DFT results

At the RPBE level, B2 CoFe in Pm$\bar{3}$m (remark: doubtful) shows a mean Fermi speed of 4.509 10⁵ m/s.